* gas-phase dissociative electron attachment e⁻ + HfF(NMe2)3 → Hf(NMe2)3⁻ + F: B2GP-PLYP-D3(BJ)//ωB97X-D3(BJ) (remark: not checked against measurements) thermochemical threshold energy at 0 K 6.89 eV